1. indium monoarsenide (space group P4/nmm, No. 129): PBE+D3(BJ) mass density 6.742 g/cc, nearest-neighbor distance averaged over all atoms 2.802 Å, unit cell dimension a 4.610 Å, cell length c 4.398 Å, mean bond length between the As site and its 4 nearest neighbours 2.802 Å [expt.: InAs (sphalerite, F-43m): density 5.66 g/cm³]
2. PbCsICl2 (space group P4/mmm, No. 123): AM05 theoretical electronic band gap 1.5 eV
3. Nb2TiHf2N5 (space group Immm, No. 71), +1.5% (010) biaxial strain: DFT-PBEsol longest center-to-vertex distance in the Ti coordination polyhedron 2.187 Å, (010) out-of-plane strain -0.508 %
4. TaHfGeO6 (space group Imm2, No. 44): DFT-PBEsol volume 10 Å³/atom